Computed values

acetone adsorbed on Ir(111), with a quarter layer of O in fcc hollows (2×2), undissociated, 0.98 molecules/nm² / r2SCAN+rVV10 (remark: not checked against measurements) / adsorption energy (negative if bound) -1.15 eV
FeSi-type RuSi in P213, interstitial Zn / r²SCAN / distance from the Zn atom to its nearest neighbour, Si (charge +2) 2.13 Å
a-Si3N4 with an areal density of 4.3 per nm² for NH2 and 4.3 per nm² for NH, reaction N-H* + WF6 → N-WF5* + HF at a full inhibitor layer of acetylacetone (enol) (bound by Hacac + NH2* → C5H7O2* + NH3; 3.4 per nm²), less one molecule per cell,, supercell area 1.16 nm², p_gas = 10 Pa / transition-state theory on HSE06-D3(BJ)//r2SCAN+rVV10 (remark: not checked against measurements; from a constrained structure, not a true saddle; its edge-sharing tetrahedra may be unusually reactive; one patch of a glass that a learned potential made; the slab has a lower form; with estimated vibrations) / log10 of the net rate per site in s⁻¹, ignoring competing reactions (250 °C) -9.0 / log10 of the net rate per site in s⁻¹, ignoring competing reactions (400 °C) -6.8 / log10 of the net rate per site in s⁻¹, ignoring competing reactions (550 °C) -5.3
dissociation of adsorbed CNH2 into adsorbed CNH and H on the Co/Si-terminated CoSi(100) surface / harmonic transition-state theory on r2SCAN+rVV10//rev-vdW-DF2 (remark: the same calculation in rev-vdW-DF2 missed its lab check on barriers; the slab's lower magnetic state isn't used) / log10 of the forward rate constant in s⁻¹ (200 °C) 6.2 / log10 of the forward rate constant in s⁻¹ (300 °C) 7.5 / log10 of the forward rate constant in s⁻¹ (400 °C) 8.3 / log10 of the backward rate constant in s⁻¹ (300 °C, per site at unit coverages) 2.8
neutral Ar atom interacting with a neutral Co atom in vacuum, lowest electronic state found, head-on collision, vs. center-of-mass energy / scalar-relativistic ωB97M-V (remark: not checked against measurements) / distance of closest approach (at 1 eV) 2.145 Å / distance of closest approach (at 3 eV) 1.759 Å / distance of closest approach (at 10 eV) 1.450 Å / distance of closest approach (at 30 eV) 1.191 Å / distance of closest approach (at 100 eV) 0.903 Å / distance of closest approach (at 300 eV) 0.692 Å
amorphous SiO2 surface bearing 4.1 OH groups per nm², dicarbonyl(cyclopentadienyl)(ethyl)ruthenium adsorbed on a full inhibitor layer of (dimethylamino)trimethylsilane (bound by SiMe3(NMe2) + H* → SiC3H9* + C2H7N; 2.8 per nm²), supercell area 1.45 nm², p_gas = 10 Pa / transition-state theory on ωB97M-V//r2SCAN+rVV10 (remark: not checked against measurements; one patch of a glass that a learned potential made; the slab has a lower form; with estimated vibrations) / log10 of the equilibrium fractional coverage by the intact molecule, ignoring reactions (250 °C) -8.0
Rh on W's site in amorphous W4N, mean over sites / RPBE on r2SCAN geometries (remark: not checked against measurements; a learned potential made the glass) / substitution energy (against bulk Rh and bulk W) -0.24 eV
InGaZnO4 quenched into the amorphous state at 3 K ps⁻¹, O atom (neighbours Ga at 1.82 Å (which has 4 O), Ga at 1.85 Å (3 O), Zn at 2.03 Å (5 O); 3.08 Å from the defect) at an O vacancy (charge +1; the missing O was bonded to 1 In, 1 Ga and 1 Zn; nearest metals Ga at 1.9 Å, In at 2.1 Å, Zn at 2.2 Å, Ga at 3.6 Å and Ga at 3.7 Å) / r²SCAN (remark: a learned potential made the glass; this form is never the stable one in HSE06) / net s spin on the atom (in its PAW sphere) 0.005 electrons / net p spin on the atom (in its PAW sphere) 0.047 electrons
the gas-phase ligand exchange Ga(CH3)3 + BCl3 → Ga(CH3)2Cl + BCl2CH3 / ωB97X-D3(BJ) / Ga-C distance (reacting bond in the first reactant) 1.97 Å / Ga-C Mayer bond order (reacting bond in the first reactant) 1.03 / Hirshfeld charge on the Ga in the first reactant 0.52 e / B-Cl distance (reacting bond in the second reactant) 1.74 Å / B-Cl Mayer bond order (reacting bond in the second reactant) 1.33 / Hirshfeld charge on the B in the second reactant 0.16 e
SiGe (F-43m) with Ga on 6.25% of the Ge sites (1.5×10²¹ cm⁻³), ordered alloy, periodic array of neutral dopants, at the undoped r2SCAN lattice, no spin-orbit coupling / HSE06 on r2SCAN geometries (remark: not checked against measurements) / Fermi level below the valence band edge (undoped host with as many holes in rigid bands) 0.446 eV / density of states at the Fermi level (undoped host with as many holes in rigid bands) 5.4e+21 per eV per cm³
Se_i (intralayer) in free-standing monolayer 1T-PtSe2 / r2SCAN+rVV10 + SOC (remark: the same atoms are lower as another defect; such values missed their lab check) / transition level above valence band (+2/+1) -0.80 eV / transition level below conduction band (+2/+1) 2.20 eV / transition level relative to the vacuum level (+2/+1) -6.56 eV / transition level above valence band (+1/0) 0.00 eV / transition level below conduction band (+1/0) 1.40 eV / transition level relative to the vacuum level (+1/0) -5.76 eV
Si in Fd-3m, cleavage through a sheet of interstitial Cu in the (111) plane, 1.95 Cu per nm² or 1 per 4 primitive cells of the plane, neutral cell, cut between atomic planes 2.36 Å apart / r²SCAN / largest atomic magnetic moment (at a rigid opening of 1.4 Å) 0.06 μB / largest atomic magnetic moment (at a rigid opening of 2.2 Å) 0.24 μB / largest atomic magnetic moment (rigidly separated, far apart) 0.26 μB
3C-SiC in F-43m, Pt on C's site / DD-RSH-CAM / highest stable charge 2 e / lowest stable charge 0.00 e
reaction MoCp2* → Mo(cyclo[CCHCHCHCH])(Cp)* + H* on Si-terminated Mo3Si(110) / r2SCAN+rVV10//rev-vdW-DF2 (remark: this method puts whole depositions too far uphill) / reaction energy (each species adsorbed separately) -0.87 eV
intralayer Li interstitial in free-standing monolayer 2H-WSe2 / HSE (remark: the same atoms are lower as another defect; such values missed their lab check) / transition level above valence band (0/-1) 1.57 eV / transition level below conduction band (0/-1) 0.51 eV / transition level relative to the vacuum level (0/-1) -3.91 eV / transition level above valence band (-1/-2) 2.37 eV / transition level below conduction band (-1/-2) -0.29 eV / transition level relative to the vacuum level (-1/-2) -3.11 eV
the reaction 1/2 [NiCl2]2(g) + 3 SiH3N(CH3)2(g) → NiSi2(s) + 3 CH3NCH2(g) + SiCl2(g) + 6 H2(g) / RPBE//rev-vdW-DF2 (remark: this method missed its lab check, putting depositions too far uphill) / electronic reaction energy 1.90 eV / reaction free energy with each gas at 1 bar (200 °C) -2.54 eV / reaction free energy with each gas at 1 bar (300 °C) -3.31 eV / reaction free energy with each gas at 1 bar (400 °C) -4.09 eV
Li2AuGa in F-43m, no. 216 / r2SCAN + SOC (remark: not checked against measurements) / product ρλ of resistivity and mean free path (constant mean free path) 9.14 ×10⁻¹⁶ Ω m²
zinc-blende GeSi in F-43m, no. 216, substitutional bismuth impurity at the germanium site (Bi_Ge), ordered host, 1×10²⁰ defects per cm³ in charge state +1, excluding free-carrier scattering / r2SCAN + T-matrix and Boltzmann transport (remark: this method missed its lab check on dopants that give free carriers; the real, disordered material conducts heat much less well) / mean phonon-defect scattering rate (0.5 THz) 0.039 ns⁻¹ / mean phonon-defect scattering rate (1 THz) 0.94 ns⁻¹ / mean phonon-defect scattering rate (1.5 THz) 13 ns⁻¹ / mean phonon-defect scattering rate (2 THz) 260 ns⁻¹ / mean phonon-defect scattering rate (3 THz) 56 ns⁻¹ / mean phonon-defect scattering rate (4 THz) 50 ns⁻¹
slab model of the orthorhombic Pbcn Hf0.5Zr0.5O2 (001) surface (free-standing, 5 cation layers), Miller indices referred to a 5.0 × 5.7 × 5.2 Å cell, alternating Hf and Zr planes, clean surface / HSE06 on r2SCAN+rVV10 geometries (remark: not checked against measurements) / surface energy (mean of both faces) 1.59 J/m² / energy relative to the bulk monoclinic (P21/c) phase 644.5 meV per cation / energy of the crystal that it was cut from relative to the bulk monoclinic (P21/c) phase 84.5 meV per cation / magnitude of the difference between its faces' vacuum levels 0.00 eV
amorphous mixed oxide of indium, gallium and zinc in the atomic proportions 10:1:1, O atom (bonded to 3 In and 1 Zn at 2.04 to 2.41 Å), sample 3, generated by quenching, no defect introduced / HSE06 on r2SCAN geometries (remark: such values missed their lab check; a learned potential made the glass) / quadrupole coupling C_Q of ¹⁷O -1.31 MHz
O-transfer step from adsorbed PF2O to the Rh(111) surface, PF2O* → PF2* + O* / RPBE//rev-vdW-DF2 / activation barrier from the adsorbed reactant 1.60 eV
reaction MoH(NH2)Cp2* → Mo(NH2)Cp2* + H* on Mo/N-terminated β-Mo2N(001) / harmonic transition-state theory on optB88-vdW//rev-vdW-DF2 (remark: the same calculation in rev-vdW-DF2 missed its lab check on barriers) / log10 of the forward rate constant in s⁻¹ (200 °C) 8.9 / log10 of the forward rate constant in s⁻¹ (300 °C) 9.6 / log10 of the forward rate constant in s⁻¹ (400 °C) 10.1 / log10 of the backward rate constant in s⁻¹ (300 °C, per site at unit coverages) 10.1
amorphous organosilicate dielectric (SiCOH) containing one -CH3 group per silicon atom (simulated as Si22C22O33H66), reaction Si-CH3 + HF → Si-F + CH4 of one molecule with one Si-CH3 bond, average of 3 typical bonds / r2SCAN on r2SCAN+rVV10 geometries (remark: barely checked against measurements; the glass is a bond-switching model; probably about 0.2 eV too low, to judge by coupled cluster on molecules) / transition-state energy (relative to the free gas and the empty glass) 1.54 eV / activation barrier (from the molecule's lowest state beside the bond) 1.92 eV
the gas-phase addition VOCl3 + NH3 → V(NH2)(OH)Cl3 / ωB97M-V//ωB97X-D3(BJ) (remark: not checked against measurements) / reaction enthalpy at 298 K 97.5 kJ/mol / Gibbs energy of reaction at 100 °C and 1 bar 149.0 kJ/mol / Gibbs energy of reaction at 200 °C and 1 bar 162.6 kJ/mol / Gibbs energy of reaction at 300 °C and 1 bar 175.9 kJ/mol / Gibbs energy of reaction at 400 °C and 1 bar 188.9 kJ/mol
polar orthorhombic (Pca21) ZrO2, (001) film at +1% biaxial strain, uniform polarization reversal through the tetragonal structure / GGA-PBEsol (remark: the same calculation in r2SCAN+rVV10 missed its lab check; real films switch at far lower fields) / intrinsic coercive field from the path's steepest slope (forward) 10.5 MV/cm / intrinsic coercive field from the path's steepest slope (backward) 10.5 MV/cm
clean RuAl(110) surface, S atom (in C4H4S; bonded to C, and to 2 Ru and Al of the surface) of reacted thiophene (rearranged), surface concentration Γ = 1.00 nm⁻² / RPBE ΔSCF on r2SCAN+rVV10 geometries (remark: not checked against measurements; other products may be lower) / core-level S 2p3/2 binding-energy shift (relative to S bonded to 2 C in gaseous thiophene, after adding the adsorbate-free surface's work function) -2.71 eV
aqueous-phase acidic Si–F hydrolysis with H3O⁺ in a Si(SiH3)3–F cluster representing silicon after halogen etching, 1 further explicit water, etchant at 1 mol/L, direct path with no adduct / ωB97M-V/SMD//B3LYP-D4 (remark: this method missed its lab check; no saddle was found, so a constrained structure stands in for it; with so few waters the separated reactants lie too high, so the etchant seems too reactive) / Gibbs energy of the transition state relative to the separated reactants (Si-O forms, Si-F breaks and H transfer, 25 °C) 102.8 kJ/mol
corundum (Al2O3), substitutional tin impurity at the aluminum site (Sn_Al), charge 0, spin 1/2, about C3 symmetry, nucleus: Al with 6 O at 1.82 to 1.99 Å, 3.19 Å from the atom with the most spin, mean of 3 alike / HSE (remark: this charge is never the stable one; the isotropic part lacks core polarization) / principal ²⁷Al hyperfine value (smallest in size) -1.92 MHz / principal ²⁷Al hyperfine value (middle in size) -2.86 MHz / principal ²⁷Al hyperfine value (largest in size) -3.62 MHz
ZnO, silicon–sodium complex (Si_Zn–Na_Zn), charge +1, atom: O with 1 Si at 1.63 Å, 2 Zn at 2.07 to 2.09 Å and 1 Na at 2.26 Å, 1.6 Å from the defect / r2SCAN ΔSCF (remark: such values missed their lab check) / core-level O 1s binding-energy shift (relative to the perfect crystal) 1.45 eV / initial-state part of the O 1s shift (relative to the perfect crystal) 0.83 eV / final-state (screening) part of the O 1s shift (relative to the perfect crystal) 0.62 eV
baddeleyite-type HfO2, substitutional tantalum impurity at the hafnium site (Ta_Hf), charge-state-specific ground-state geometry / HSE (remark: the supercell may bias an open shell's anisotropy; not checked against measurements) / transition level above the valence band top at a hydrostatic volume change of -1.5% (0/-1) 5.241 eV / transition level above the valence band top at a hydrostatic volume change of +1.5% (0/-1) 5.128 eV / transition level above the valence band top at -2% biaxial strain in the (001) plane (0/-1) 5.349 eV / transition level above the valence band top at +2% biaxial strain in the (001) plane (0/-1) 5.019 eV / transition level above the valence band top at -1% strain under uniaxial stress along [100] (0/-1) 5.237 eV / transition level above the valence band top at +1% strain under uniaxial stress along [100] (0/-1) 5.118 eV
gas-phase dissociative ionization e⁻ + InMeCl → InCl + CH3⁺ + 2 e⁻ / CCSD(T)//ωB97X-D3(BJ) (remark: not checked against measurements) / thermochemical threshold energy at 0 K 10.33 eV
rock salt ZnO with uncompensated vacancies on 6.25% of the O sites, no external stress, supercell composition Zn48O45 / r²SCAN (remark: the same calculation in HSE06 missed its lab check; an electronic state is unsure) / calculated band gap (counting any defect levels) 0.40 eV